Task: estimate the BEEF-vdW result for Li$_{2}$Sr$_{3}$P$_{2}$ (R-3m).
Answer: volume per atom 27.5 A^3/atom

Q: What does r²SCAN+rVV10 give for NaSrRhSi (P4/nmm)?
A: The magnetization M is 0.00 μB per atom.

Task: estimate the PBE result for H–Si(NH)–O–Si(NH)–OCH3 dimers.
Answer: ΔE(strain + steric) 1.83 eV per dimer and IP 3.72 eV

Task: estimate the r2SCAN result for As3O4I (P2/c).
Answer: volume per atom 17.3 A^3/atom

Q: What does r2SCAN give for interstitial H in Tb2ErNi2 (C2/m) (remark: 4f moments left out)?
A: The binding energy E$_{b}$ of one inserted H atom is 0.97 eV, the excess volume of the cell with one added H atom over the pristine cell is 1.5 Å3 and the total magnetic moment of the cell with one extra H atom relative to the pristine cell is -1.11 Bohr magnetons.

Q: What does r2SCAN give for cubic Na$_{2}$S?
A: The crystal density is 1.88 g cm⁻³, the formation energy with respect to competing phases is -602 meV atom⁻¹ and the cohesive energy (E$_{coh}$) is 2.98 eV atom⁻¹.
As measured, it has a density of 1.856 g/cm³ (293 K) and a cohesive energy of 204.7 kcal/mol (experimental atomization energy per formula unit).

Q: What does r²SCAN give for 4H-SiC with scandium doping of 10^17 cm⁻³ for a growth temperature of 1425 °C and an anion share of 0.8 (remark: an upper limit)?
A: The common logarithm of the compensating charge per cubic centimetre is 12.

Task: estimate the r2SCAN result for Zn2B3O6 (I-43m).
Answer: crystal density 4.39 g cm⁻³, formation energy with respect to competing phases 28 meV atom⁻¹ and cohesive energy (E$_{coh}$) 5.72 eV atom⁻¹